r²SCAN+rVV10 predicts that GeH4 on am-HfO2 with a surface OH concentration of 6.7×10¹⁴ cm⁻² (coverage 0.84 per nm², intact) (remark: one small patch, and a learned potential made the glass) has a shortest bond from adsorbate H to surface Hf of 2.59 Å and a largest change in Ge-H bond length on adsorption of 0.007 Å.